When ordered Zr0.5Ti0.5S2 (space group P-3m1, trigonal) (+2.4% biaxial strain parallel to (0001)) is calculated with PBE+D3(BJ) (remark: without LO-TO splitting), the highest zone-center phonon is 349 cm⁻¹.
We ran DFT (PBEsol) on ordered Mg0.4Cd0.6O (space group Imm2, orthorhombic) (keeping the Mg2Zn3O5 lattice) and found that its mean distance to the nearest neighbour is 1.908 Å and its mean distance from the Cd site to its 4 nearest neighbours is 2.076 Å.
When ZrMoSe4 (space group P-6m2) is calculated with GFN1-xTB (tight binding) (remark: doubtful: it relaxed to a cell whose proportions differ from the given one's by over 8%), the volume is 21.9 Å³ per atom.
We ran DFT (LDA) on a two-dimensional crystal of MoSeTe (remark: doubtful) and found that its ionization energy is 5.76 eV.
When BaRuO2Se (space group P4/mmm, tetragonal) (at 15 GPa) is calculated with LAK, the density of states within about 0.2 eV of the Fermi level is 0.298 states/eV per atom and the spin polarisation near the Fermi level is -51.78 %.
We ran DFT (LDA) on TiReGe (space group P-62m, hexagonal) (-1% [11-20] uniaxial strain) (remark: doubtful: the k-mesh, or the interpolation on it, may be too coarse) and found that its density of states within about 0.2 eV of the Fermi level is 0.244 states/eV per atom.
When ordered In0.5Al1.5S3 (space group Cm, monoclinic) is calculated with MACE-MPA-0 (machine-learned potential), the formation energy is -0.90 eV per atom.
We ran DFT (LDA) on CaHfNi2C2 (space group P-4m2, tetragonal) (-2% biaxial strain parallel to (001)) (remark: doubtful) and found that its energy relative to the unstrained cell is 15.21 meV/atom.